compound & space group & case & theory & remark & result & measured \\
\hline
NiSi$_2$ & No. 225 & -2% uniaxial deformation along [110] & PBE & - & average DOS within approximately ±0.2 eV of the Fermi level 0.294 states/eV per atom; average Fermi velocity 6.417 10⁵ m/s & - \\
AuAlSe2 & P3m1 & - & PBE & doubtful & c lattice constant 6.917 angstrom & - \\
Si$_5$C$_3$Ge$_2$ & No. 44 & under biaxial strain of +3% in the (001) plane & r2SCAN & - & a 3.425 angstrom; unit cell dimension b 17.52 angstrom; c lattice constant 4.798 angstrom; density 3.711 g cm⁻³; mean nearest-neighbour distance 2.029 angstrom; minimum distance from Ge to its nearest neighbors 2.292 angstrom & - \\
CoPd$_3$ & No. 123 & external pressure of 16 GPa & LDA & - & average DOS within approximately ±0.2 eV of the Fermi level 0.975 states/eV per atom; average Fermi velocity 3.757 10⁵ m/s; spin polarization near the Fermi level -38.56 %; largest local spin magnetic moment μ$_{spin}$ 1.909 μ_B & CoPd3 (phase not stated) at ambient pressure: ordered moment = 1.92 μB (for Co, neutron diffraction) \\